At the PBE0-D3(BJ)//ωB97X-D3(BJ) level, the gas-phase reaction Ru(C2H5)Cp(CO)2 + Si(NH2)(OSiH3)3 → Ru(NHSi(OSiH3)3)Cp(CO)2 + C2H6 (second reactant: a molecular model of an amino group on oxide; surface modeled: silicon oxynitride) (remark: not checked against measurements) shows a relative enthalpy ΔH of the singlet TS in step 3 of 3 at 298 K (separated reactants as zero) of 26.9 kJ/mol.